Computed values

Crystal  Space group  Case  Method  Remark  Result
Ta7W  C2/m  -  r²SCAN  -  mean distance from the W site to its 8 nearest neighbours 2.810 Å
Fe1 Pd5  Cmmm, no. 65  -  PET-OMat-S (machine-learned potential)  -  bulk modulus 141 GPa
Al2 La1 O6 Y1  Pmma, no. 51  Pmma ordering, 33% unlike pairs  r²SCAN  -  energy relative to the Imm2 order -0.525 meV/atom
C1 N3 Si4  Cmmm, no. 65  -  r²SCAN  -  density 3.799 g/cm³; mean distance to the nearest neighbour 2.066 Å; lattice constant a 5.913 Å; lattice constant b 8.312 Å; lattice constant c 2.959 Å; mean distance from the Si site to its 6 nearest neighbours 2.087 Å
Tl6WO12  R-3  -  r²SCAN  -  volume 14 Å³ per atom
ordered Cd0.25Zn0.75Pt  I4/mmm, no. 139  -  SCAN  -  density of states within about 0.2 eV of the Fermi level 0.218 states/eV per atom
beta-BBO  -  +1% strain applied along the [0001] axis  GGA-PBEsol  without LO-TO splitting  highest zone-center phonon 1518 cm⁻¹
Ag2 Al1 Ba4 Zn1  Cm, no. 8  -  r²SCAN  -  formation energy -0.2 eV per atom
LiZrRhSi  F-43m  -  RPA@r2SCAN  doubtful: it includes the strain energy of another functional's geometry  formation energy -0.8 eV per atom
Co4 Ge3 Si3 Ti6  Amm2, no. 38  -  r2SCAN+rVV10  -  density of states within about 0.4 eV of the Fermi level 0.752 states/eV per atom
Ge4 Ru4 Ti3  Immm, no. 71  -  r²SCAN  -  theoretical band gap 0.0 eV
EuHg  Pm-3m  started as Pnma  HSE  -  magnetic moment 3.6 μB per atom
Co2 Mo1 Si4 W2  P3m1, no. 156  -  HSE03+SOC  -  volume 15 Å³ per atom
orthorhombic cesium lead bromide  Pnma, no. 62  -1.6% strain applied along the [010] axis  SOGGA11-X  -  onset of strong absorption (10 per μm) 6.128 eV; reflectance at 589 nm 9.144 %; refractive index at 589 nm 1.867; extinction coefficient at 589 nm 0.000; refractive index at 193 nm 2.903; extinction coefficient at 193 nm 0.544
Al6 S1 Se5  P3m1, no. 156  +3% (0001) biaxial strain, out-of-plane dimension fixed  PBEsol+D3  -  hole mass (harmonic mean over directions) 0.626 m_e
Al1 As1 Ga2 N2  P63mc, no. 186  -  r2SCAN+rVV10  -  density of states within about 0.4 eV of the Fermi level 0.151 states/eV per atom
Lu2Pt2O7  Fd-3m  -  HSE06+BSE  -  reflectance at 589 nm 19.89 %; refractive index at 589 nm 2.610
In2AsSb2P5  I-4m2  on the lattice of In2AsAl2P5  GGA-PBEsol  -  density of states within about 0.2 eV of the Fermi level 0.469 states/eV per atom
N4 Sc2 Ta1 Zr1  P2/m, no. 10  +2.25% [001] uniaxial strain, lateral dimensions fixed  GGA-PBEsol  -  density of states within about 0.2 eV of the Fermi level 0.275 states/eV per atom; energy relative to the unstrained cell 7.740 meV/atom; uniaxial stress, positive in tension 10.00 GPa
MnNi6Zn  P-6m2  -3.6% uniaxial strain along [1-100], other dimensions held  GGA-PBEsol  -  magnetic moment 0.7 μB per atom
Cr1 Mn1 Ni6  P4/mmm, no. 123  -  DFT-LDA  -  density of states within about 0.2 eV of the Fermi level 1.014 states/eV per atom; spin polarisation near the Fermi level 48.31 %; largest spin moment on one atom 3.015 μB
HfNb3O8  R-3m  +2% biaxial strain in the (0001) plane  r²SCAN  -  lattice constant a 3.658 Å; lattice constant c 32.56 Å; density 7.728 g/cm³; mean distance to the nearest neighbour 2.105 Å; shortest distance from Hf to its first shell of neighbours 2.141 Å; longest distance from Hf to its first shell of neighbours 2.222 Å
S6 Se4 Sn3 Ta2  P3m1, no. 156  -  rev-vdW-DF2  -  volume 23 Å³ per atom
B1 Ga1 In2 P4  I-42m, no. 121  constrained to the In2GaBAs4 lattice  PET-OMAD-S (machine-learned potential)  -  elastic constant C44 46.12 GPa; Poisson's ratio (Hill average) 0.188; longitudinal speed of sound in a polycrystal 4.898 km/s; transverse speed of sound in a polycrystal 3.035 km/s; elastic Debye temperature 352.3 K